Simulation summary

Q: What does r2SCAN give for a Ga atom (bonded to 4 O; 3.42 Å from the defect) (the lower in coupling of 2 such) at interstitial H (charge +1; as a hydroxyl; nearest metals Ga at 2.3 Å, Zn at 2.6 Å, Zn at 2.7 Å, Ga at 2.9 Å and In at 3.1 Å) in reduced-density amorphous InGaZnO4 (ρ = 5.53 g cm⁻³) (remark: such values missed their lab check; a learned potential made the glass)?
A: The C_Q(⁷¹Ga) is -12.9 MHz and the asymmetry η_Q of the quadrupole coupling tensor is 0.76.